At the r²SCAN level, Hf2TaNbC4 in I-4m2 shows a bulk modulus of 286 GPa.
At the r²SCAN level, the yttrium ruthenium silicide YRu2Si2 in I4/mmm, no. 139 shows a bulk modulus of 160 GPa.
At the r²SCAN level, KNaBaCu4O8 in Pmmn, no. 59 shows a bulk modulus of 57 GPa.
According to r²SCAN+rVV10, the sodium hafnium tungsten nitride Na3Hf3W8N16 in P-3m1, no. 164 has a bulk modulus of 201 GPa.
According to GGA-PBEsol, Ca3Y2Hf7In2Te5 in I4/mmm, no. 139 has a bulk modulus of 69 GPa.
According to r²SCAN, W8Al in I4/mmm has a bulk modulus of 284 GPa.
According to r²SCAN, the calcium scandium telluride CaSc2Te4 in Pnma, no. 62 has a bulk modulus of 48 GPa.
According to r²SCAN+rVV10, Rb2Li4VSbS8 in P-42m, no. 111 has a bulk modulus of 30 GPa.
According to r²SCAN, the manganese chromium oxide MnCr2O6 in P4_2/mnm, no. 136 has a bulk modulus of 256 GPa.
According to r²SCAN, Mg4Zr5 in P63mc has a bulk modulus of 65 GPa.
According to r²SCAN, Ti3CO in P3_112, no. 151 has a bulk modulus of 187 GPa.
At the r²SCAN+rVV10 level, BaPb3S4 in Pm-3m shows a bulk modulus of 56 GPa.
According to r²SCAN, SrGe4O9 in P321, no. 150 has a bulk modulus of 100 GPa.
According to r²SCAN+rVV10, CeZnAsN in P4/nmm, no. 129 has a bulk modulus of 82 GPa.
At the r²SCAN+U level, the magnesium chromium tungsten oxide Mg2CrWO6 in P1, no. 1 shows a bulk modulus of 196 GPa.
At the r²SCAN level, full-Heusler Co2FeAl shows a bulk modulus of 205 GPa.
At the r²SCAN level, intermetallic LaNi in Cmcm, no. 63 shows a bulk modulus of 54 GPa.
According to r²SCAN, Na3SrNb4O12 in P42mc has a bulk modulus of 142 GPa.
According to r²SCAN, NaBa2Sr2SiS4 in P-4, no. 81 has a bulk modulus of 39 GPa.
According to r²SCAN, the cobalt gallium oxide Co2GaO6 in P4_2/mnm, no. 136 has a bulk modulus of 240 GPa.
According to r²SCAN, Na2Y14IrO14I14Br5 in P-1, no. 2 has a bulk modulus of 32 GPa.
At the r²SCAN+rVV10 level, BaCdSe2 in Pnma shows a bulk modulus of 41 GPa.
According to r²SCAN, the silver gold aluminum oxide AgAu2Al3O6 in C2/m, no. 12 has a bulk modulus of 186 GPa.
At the r²SCAN+U level, PdTi16V7O40 in P-1 shows a bulk modulus of 187 GPa.
According to r²SCAN+rVV10, Mo2Te3Se in R3m has a bulk modulus of 42 GPa.
At the r²SCAN level, KBa4Sr3Ir4Ta4O24 in P-43m shows a bulk modulus of 194 GPa.
According to r²SCAN, Ba3Ge2S2 in P2/c has a bulk modulus of 32 GPa.
At the r²SCAN level, the ruthenium boride Ru2B3 in P6_3/mmc, no. 194 shows a bulk modulus of 317 GPa.
According to r²SCAN+rVV10, the tantalum iridium aluminum antimonide Ta3Ir4Al2Sb3 in P4/mmm, no. 123 has a bulk modulus of 189 GPa.
According to r²SCAN, intermetallic Ni2TiIn in Pmma, no. 51 has a bulk modulus of 143 GPa.
At the r²SCAN+rVV10 level, the cesium tin oxide Cs6SnO in R3m, no. 160 shows a bulk modulus of 5 GPa.
At the r²SCAN level, BaLa3Cu2N4 in Amm2 shows a bulk modulus of 97 GPa.